Calculated properties

r²SCAN run on Ca2 Ga1 O5 Rh1 (Cmc2_1, no. 36), at 300 K finished: lattice thermal conductivity (a) = 13 W/(m K), lattice thermal conductivity (b) = 3.8 W/(m K), lattice thermal conductivity (c) = 3.8 W/(m K)